According to r2SCAN meta-GGA, an O atom (bonded to 1 In, 1 Ga and 1 Zn; 2.70 Å from the defect) at an O vacancy holding one H (charge +1; as H on metal; the missing O was bonded to 2 Ga and 1 Zn; nearest metals Zn at 2.2 Å, Ga at 2.2 Å, Ga at 2.4 Å, Zn at 2.8 Å and Ga at 3.2 Å) in amorphous-phase InGaZnO4 (remark: not checked against measurements; a learned potential made the glass; without the cell's charged background, about 0.2 eV higher per unit of positive charge; with the core hole its sign may differ) has an O 1s binding energy shift in the initial-state approximation, relative to the O mean in the pristine film of -0.56 eV and a change in the atom's initial-state O 1s binding energy on introducing the defect of -0.27 eV.